Compound, Space group, Case, Functional, Remark, Result
ordered CdS0.5Se0.5, No. 166, -, PET-MAD-S 1.6 (machine-learned potential), -, cell volume per atom 21.5 Å³ per atom
ordered W0.5Mo0.5Te2, -, "2D slab, +1.5% uniaxial strain along a shortest lattice vector", PW91, -, computed E_g (direct) 1.025 eV
Si3Ge2Sn, No. 156, +1.5% uniaxial strain along [1-100], DFT (PBEsol), -, strain averaged over the two transverse directions -0.341 %
Sn2GeSiO8, Cmm2, -, rigid-ion Morse (force field), -, cell volume per atom 10.4 Å³ per atom
MgScGe2, Amm2, "+1.6% biaxial strain in the (001) plane, other dimensions held", PET-OMAD-S (machine-learned potential), -, energy difference ΔE with respect to the unstrained lattice 5.444 meV/atom; avg. in-plane stress (+ = tension) 2.786 GPa
Na2Mn3Ge5O14, No. 2, -, PBE+U, -, formation energy -2.08 eV per atom
ordered W0.375Mo0.625N, No. 25, Pmm2 order with 44% unlike pairs, r²SCAN+SOC, doubtful: it includes the strain energy of another functional's geometry, relative energy E_rel (reference: Pm ordering) -0.109 meV/atom
ZrTaC2, No. 123, -, DFT (PBE), -, formation energy -0.81 eV per atom